First-principles data

With DD-r2SCAN + one-dimensional multiphonon theory with HSE06 coupling, we obtain for nitrogen replacing oxygen in cubic Cu₂O (Pn3̄m, #224) (spin state with total moment 1 μB for defect charge 0 and 0 μB for defect charge -1) (remark: from an extrapolated curve; other routes probably dominate; such values missed their lab check badly, and real capture can be far faster) a direct multiphonon-emission cross section for valence-band hole capture at 300 K, q = -1 of 1.5e-21 cm².
With HSE06 + one-dimensional multiphonon theory, we obtain for a pair made of substitutional gold and substitutional tin in diamond cubic Si (Fd3̄m, #227) (spin state with total moment 1 μB for defect charge 0 and 0 μB for defect charge -1) (remark: such values missed their lab check badly, and real capture can be far faster) a direct non-radiative multiphonon capture cross-section for electrons at 300 K, defect initially in charge state 0 of 3.4e-17 cm², a direct non-radiative multiphonon capture cross-section for electrons at 150 K, defect initially in charge state 0 of 2.5e-18 cm², a direct non-radiative multiphonon capture cross-section for electrons at 450 K, defect initially in charge state 0 of 1.1e-16 cm², an electron trapping coefficient at 300 K via direct multiphonon emission, trap charge state 0 prior to capture of 7.1e-10 cm³/s and a thermal activation energy of σn near 300 K, electron capture at q = 0 of 0.09 eV.
With DD-r2SCAN + one-dimensional multiphonon theory with HSE06 coupling, we obtain for Cu on Zr's site in monoclinic ZrO2 (P21/c) (net spin 2 μB at charge +1 and 1 μB at charge 0) (remark: the same atoms are lower as another defect; the host also self-traps holes; from an extrapolated curve; near or past the s-wave limit, so it only shows fast capture; such values missed their lab check badly, and real capture can be far faster) a direct multiphonon-emission cross section for valence-band hole capture at 300 K, q = 0 of 3.5e-14 cm².
With r2SCAN + one-dimensional multiphonon theory with HSE06 coupling, we obtain for C on O's site in hexagonal La2O3 (P-3m1) (net spin 1 μB at charge +1 and 2 μB at charge 0, in a metastable form at charge +1) (remark: one charge is never the lowest (negative U); a lower electronic state was found; the host also self-traps holes; depends on where the coupling is taken; such values missed their lab check badly, and real capture can be far faster) a direct multiphonon-emission cross section for valence-band hole capture at 300 K, q = 0 of 2.5e-16 cm².
With r2SCAN + one-dimensional multiphonon theory with HSE06 coupling, we obtain for Bi on Al's site in rhombohedral LaAlO3 (R-3c) (net spin 1 μB at charge +1 and 0 μB at charge 0) (remark: one charge is never the lowest (negative U); depends on where the coupling is taken; such values missed their lab check badly, and real capture can be far faster) a direct multiphonon-emission cross section for valence-band hole capture at 300 K, q = 0 of 1.6e-18 cm².
Calculations on interstitial Al in wurtzite AlN (P63mc) (net spin 0 μB at charge +1 and 1 μB at charge 0) with HISS + one-dimensional multiphonon theory with HSE06 coupling (remark: other routes probably dominate; such values missed their lab check badly, and real capture can be far faster) yield a direct non-radiative multiphonon capture cross-section for electrons at 300 K, defect initially in charge state +1 of 2.8e-15 cm².
Calculations on Ag on Mg's site in MgO (Fm-3m) (net spin 1 μB at charge +2 and 2 μB at charge +1) with DD-r2SCAN + one-dimensional multiphonon theory with HSE06 coupling (remark: the carrier changes its orbital on the way; from an extrapolated curve; other routes probably dominate; depends on where the coupling is taken; such values missed their lab check badly, and real capture can be far faster) yield a direct multiphonon-emission cross section for valence-band hole capture at 300 K, q = +1 of 3.5e-21 cm².
With HSE06 + one-dimensional multiphonon theory, we obtain for a pair made of magnesium replacing hafnium and titanium replacing hafnium in monoclinic HfO₂ (P2₁/c, #14) (spin state with total moment 0 μB for defect charge -2 and 1 μB for defect charge -3) (remark: the pair isn't bound at some charges; such values missed their lab check badly, and real capture can be far faster) a direct non-radiative multiphonon capture cross-section for electrons at 300 K, defect initially in charge state -2 of 2.2e-19 cm², a direct non-radiative multiphonon capture cross-section for electrons at 150 K, defect initially in charge state -2 of 1.5e-20 cm², a direct non-radiative multiphonon capture cross-section for electrons at 450 K, defect initially in charge state -2 of 7.4e-19 cm², an electron trapping coefficient at 300 K via direct multiphonon emission, trap charge state -2 prior to capture of 2e-12 cm³/s and a thermal activation energy of σn near 300 K, electron capture at q = -2 of 0.09 eV.
With HSE06 + one-dimensional multiphonon theory, we obtain for Si on N's site next to interstitial H in beta-Si3N4 (P63/m) (on the N site with 3 Si neighbours at a mean 1.74 Å, net spin 1 μB at charge -1 and 0 μB at charge -2, in a metastable form at charge -1) (remark: one charge is never the lowest (negative U); the pair isn't bound at some charges; from an extrapolated curve; other routes probably dominate; such values missed their lab check badly, and real capture can be far faster) a direct multiphonon-emission cross section for valence-band hole capture at 300 K, q = -2 of 7e-24 cm², a direct multiphonon-emission cross section for valence-band hole capture at 150 K, q = -2 of 5e-24 cm², a direct multiphonon-emission cross section for valence-band hole capture at 450 K, q = -2 of 2e-23 cm², a nonradiative hole capture coefficient at 300 K, direct multiphonon emission, for a centre initially in charge state -2 of 8e-17 cm³/s and a local Arrhenius activation energy of the cross-section for capturing a hole at charge -2, near 300 K of 0.04 eV.
With HISS + one-dimensional multiphonon theory with HSE06 coupling, we obtain for Si on Y's site in cubic Y2O3 (Ia-3) (on the Y site with 6 O neighbours at a mean 2.28 Å, net spin 1 μB at charge 0 and 0 μB at charge -1, in a metastable form at charge -1) (remark: one charge is never the lowest (negative U); a lower electronic state was found; such values missed their lab check badly, and real capture can be far faster) a direct non-radiative multiphonon capture cross-section for electrons at 300 K, defect initially in charge state 0 of 1.1e-16 cm².
With r2SCAN + one-dimensional multiphonon theory with HSE06 coupling, we obtain for Tc on Zn's site in wurtzite ZnO (P63mc) (net spin 2 μB at charge +3 and 1 μB at charge +2) (remark: the spin is unsure; from an extrapolated curve; other routes probably dominate; depends on where the coupling is taken; such values missed their lab check badly, and real capture can be far faster) a direct non-radiative multiphonon capture cross-section for electrons at 300 K, defect initially in charge state +3 of 2.3e-16 cm².
Calculations on technetium replacing indium in c-In₂O₃ (In site type: 6 × O at mean 2.19 Å, spin polarization 1 μB at q = +3 and 2 μB at q = +2) with HSE06 + one-dimensional multiphonon theory (remark: other routes probably dominate; depends on where the coupling is taken; such values missed their lab check badly, and real capture can be far faster) yield a direct non-radiative multiphonon capture cross-section for electrons at 300 K, defect initially in charge state +3 of 4.9e-17 cm², a direct non-radiative multiphonon capture cross-section for electrons at 150 K, defect initially in charge state +3 of 3.9e-17 cm², a direct non-radiative multiphonon capture cross-section for electrons at 450 K, defect initially in charge state +3 of 6.9e-17 cm², an electron trapping coefficient at 300 K via direct multiphonon emission, trap charge state +3 prior to capture of 1.2e-09 cm³/s and a thermal activation energy of σn near 300 K, electron capture at q = +3 of 0.02 eV.
Calculations on a missing titanium atom in anatase TiO₂ (spin magnetic moments of 1 and 0 μB in charge states -1 and -2, respectively, metastable in charge state -2) with r2SCAN + one-dimensional multiphonon theory with HSE06 coupling (remark: one charge is never the lowest (negative U); the host also self-traps holes; from an extrapolated curve; other routes probably dominate; such values missed their lab check badly, and real capture can be far faster) yield a direct multiphonon-emission cross section for valence-band hole capture at 300 K, q = -2 of 5.1e-15 cm².
Calculations on Cu on Si's site in Si2N2O (Cmc21) (net spin 1 μB at charge -2 and 0 μB at charge -3) with HSE06 + one-dimensional multiphonon theory (remark: the repulsion is overstated; depends on where the coupling is taken; such values missed their lab check badly, and real capture can be far faster) yield a direct non-radiative multiphonon capture cross-section for electrons at 300 K, defect initially in charge state -2 of 3.7e-21 cm², a direct non-radiative multiphonon capture cross-section for electrons at 150 K, defect initially in charge state -2 of 5e-23 cm², a direct non-radiative multiphonon capture cross-section for electrons at 450 K, defect initially in charge state -2 of 2.8e-20 cm², an electron trapping coefficient at 300 K via direct multiphonon emission, trap charge state -2 prior to capture of 6.3e-14 cm³/s and a thermal activation energy of σn near 300 K, electron capture at q = -2 of 0.14 eV.
With HSE06 + one-dimensional multiphonon theory, we obtain for a pair made of sulfur replacing oxygen and a missing oxygen atom in beta-Ga₂O₃ (C2/m, #12) (3-fold Ga-coordinated O site (mean distance 1.91 Å) and 3-fold Ga-coordinated O site (mean distance 1.87 Å), total magnetic moment 1 μB for q = +1 and 0 μB for q = 0, metastable configuration for q = +1) (remark: one charge is never the lowest (negative U); from an extrapolated curve; other routes probably dominate; such values missed their lab check badly, and real capture can be far faster) a direct non-radiative multiphonon capture cross-section for electrons at 300 K, defect initially in charge state +1 of 5.1e-15 cm², a direct non-radiative multiphonon capture cross-section for electrons at 150 K, defect initially in charge state +1 of 1.9e-15 cm², a direct non-radiative multiphonon capture cross-section for electrons at 450 K, defect initially in charge state +1 of 1.1e-14 cm², an electron trapping coefficient at 300 K via direct multiphonon emission, trap charge state +1 prior to capture of 1.2e-07 cm³/s and a thermal activation energy of σn near 300 K, electron capture at q = +1 of 0.05 eV.
Calculations on La on Zr's site next to a vacancy of O in HfZrO4 (Pc) (on the O site with 1 Hf + 2 Zr neighbours at a mean 2.11 Å, net spin 1 μB at charge 0 and 0 μB at charge -1) with r2SCAN + one-dimensional multiphonon theory with HSE06 coupling (remark: such values missed their lab check badly, and real capture can be far faster) yield a direct non-radiative multiphonon capture cross-section for electrons at 300 K, defect initially in charge state 0 of 2.8e-15 cm².
With HSE06 + one-dimensional multiphonon theory, we obtain for a pair made of a native carbon interstitial and an interstitial hydrogen atom in 4H-SiC (spin magnetic moments of 1 and 0 μB in charge states 0 and -1, respectively, metastable in charge state -1) (remark: such values missed their lab check badly, and real capture can be far faster) a direct non-radiative multiphonon capture cross-section for electrons at 300 K, defect initially in charge state 0 of 6.3e-16 cm², a direct non-radiative multiphonon capture cross-section for electrons at 150 K, defect initially in charge state 0 of 8.8e-16 cm², a direct non-radiative multiphonon capture cross-section for electrons at 450 K, defect initially in charge state 0 of 5.2e-16 cm², an electron trapping coefficient at 300 K via direct multiphonon emission, trap charge state 0 prior to capture of 1.2e-08 cm³/s and a thermal activation energy of σn near 300 K, electron capture at q = 0 of -0.01 eV.
Calculations on a pair made of a missing gallium atom and an interstitial fluorine atom in alpha-GaN (spin state with total moment 2 μB for defect charge 0 and 1 μB for defect charge -1) with HISS + one-dimensional multiphonon theory with HSE06 coupling (remark: the same atoms are lower as another defect; the spin is unsure; from an extrapolated curve; such values missed their lab check badly, and real capture can be far faster) yield a direct non-radiative multiphonon capture cross-section for electrons at 300 K, defect initially in charge state 0 of 1.3e-21 cm².
Calculations on an interstitial iron atom in zinc-blende GaAs (spin magnetic moments of 4 and 3 μB in charge states +2 and +1, respectively, metastable in charge state +1) with HSE06 + one-dimensional multiphonon theory (remark: from an extrapolated curve; such values missed their lab check badly, and real capture can be far faster) yield a direct multiphonon-emission cross section for valence-band hole capture at 300 K, q = +1 of 2.2e-17 cm², a direct multiphonon-emission cross section for valence-band hole capture at 150 K, q = +1 of 3.7e-18 cm², a direct multiphonon-emission cross section for valence-band hole capture at 450 K, q = +1 of 4.6e-17 cm², a nonradiative hole capture coefficient at 300 K, direct multiphonon emission, for a centre initially in charge state +1 of 3.3e-10 cm³/s and a local Arrhenius activation energy of the cross-section for capturing a hole at charge +1, near 300 K of 0.06 eV.
With HSE06 + one-dimensional multiphonon theory, we obtain for a vacancy of C next to a vacancy of C in C (Fd-3m) (net spin 0 μB at charge +2 and 1 μB at charge +1) (remark: such values missed their lab check badly, and real capture can be far faster) a direct multiphonon-emission cross section for valence-band hole capture at 300 K, q = +1 of 2e-20 cm², a direct multiphonon-emission cross section for valence-band hole capture at 150 K, q = +1 of 2.3e-21 cm², a direct multiphonon-emission cross section for valence-band hole capture at 450 K, q = +1 of 5.8e-20 cm², a nonradiative hole capture coefficient at 300 K, direct multiphonon emission, for a centre initially in charge state +1 of 3e-13 cm³/s and a local Arrhenius activation energy of the cross-section for capturing a hole at charge +1, near 300 K of 0.07 eV.
With HSE06 + one-dimensional multiphonon theory, we obtain for a pair made of aluminum replacing gallium and a native oxygen interstitial in monoclinic InGaZnO₄ (P2/m, #10) (ordered-cation model, N↑ − N↓ equivalent to 1 μB at q = -1 and 0 μB at q = -2, q = -2 not in its lowest-energy configuration but a metastable one) (remark: one charge is never the lowest (negative U); the pair isn't bound at some charges; one vibration describes it poorly; from an extrapolated curve; other routes probably dominate; such values missed their lab check badly, and real capture can be far faster) a direct multiphonon-emission cross section for valence-band hole capture at 300 K, q = -2 of 3.4e-18 cm², a direct multiphonon-emission cross section for valence-band hole capture at 150 K, q = -2 of 1.9e-18 cm², a direct multiphonon-emission cross section for valence-band hole capture at 450 K, q = -2 of 1e-17 cm², a nonradiative hole capture coefficient at 300 K, direct multiphonon emission, for a centre initially in charge state -2 of 2.8e-11 cm³/s and a local Arrhenius activation energy of the cross-section for capturing a hole at charge -2, near 300 K of 0.05 eV.
Calculations on a pair made of substitutional aluminum and substitutional gallium in diamond-cubic Ge (Fd3̄m, #227) (spin state with total moment 1 μB for defect charge -1 and 0 μB for defect charge -2) with HISS + one-dimensional multiphonon theory with HSE06 coupling (remark: the pair isn't bound at some charges; from an extrapolated curve; other routes probably dominate; such values missed their lab check badly, and real capture can be far faster) yield a direct multiphonon-emission cross section for valence-band hole capture at 300 K, q = -2 of 5e-14 cm².
With DD-r2SCAN + one-dimensional multiphonon theory with HSE06 coupling, we obtain for sulfur replacing oxygen in cassiterite (SnO₂) (spin state with total moment 1 μB for defect charge +1 and 0 μB for defect charge 0) (remark: one charge is never the lowest (negative U); other routes probably dominate; depends on where the coupling is taken; such values missed their lab check badly, and real capture can be far faster) a direct non-radiative multiphonon capture cross-section for electrons at 300 K, defect initially in charge state +1 of 1.9e-24 cm².
With DD-r2SCAN + one-dimensional multiphonon theory with HSE06 coupling, we obtain for cobalt replacing germanium in rutile GeO₂ (P4₂/mnm, #136) (spin magnetic moments of 0 and 1 μB in charge states -1 and -2, respectively, metastable in charge state -2) (remark: a lower electronic state was found; a real capture probably passes through an excited state; such values missed their lab check badly, and real capture can be far faster) a direct non-radiative multiphonon capture cross-section for electrons at 300 K, defect initially in charge state -1 of 1e-16 cm².
With r2SCAN + one-dimensional multiphonon theory with HSE06 coupling, we obtain for palladium replacing gallium in CuAu-I ordered InGaAs₂ (spin state with total moment 0 μB for defect charge +1 and 1 μB for defect charge 0) (remark: such values missed their lab check badly, and real capture can be far faster) a direct multiphonon-emission cross section for valence-band hole capture at 300 K, q = 0 of 2e-14 cm².
Calculations on a pair made of germanium replacing silicon and a missing oxygen atom in low quartz (SiO₂) (spin magnetic moments of 1 and 0 μB in charge states +1 and 0, respectively, metastable in charge state 0) with HISS + one-dimensional multiphonon theory with HSE06 coupling (remark: one charge is never the lowest (negative U); such values missed their lab check badly, and real capture can be far faster) yield a direct multiphonon-emission cross section for valence-band hole capture at 300 K, q = 0 of 1e-24 cm².
Calculations on a pair made of carbon replacing aluminum and a missing oxygen atom in alpha-Al₂O₃ (R3̄c, #167) (spin magnetic moments of 0 and 1 μB in charge states +3 and +2, respectively, metastable in charge state +3) with DD-r2SCAN + one-dimensional multiphonon theory with HSE06 coupling (remark: one charge is never the lowest (negative U); the carrier changes its orbital on the way; the repulsion is overstated; such values missed their lab check badly, and real capture can be far faster) yield a direct multiphonon-emission cross section for valence-band hole capture at 300 K, q = +2 of 1.2e-23 cm².
Calculations on rhenium replacing indium in zinc-blende InP (F4̄3m, #216) (spin state with total moment 2 μB for defect charge +2 and 1 μB for defect charge +1) with DD-r2SCAN + one-dimensional multiphonon theory with HSE06 coupling (remark: other routes probably dominate; such values missed their lab check badly, and real capture can be far faster) yield a direct multiphonon-emission cross section for valence-band hole capture at 300 K, q = +1 of 1.7e-21 cm².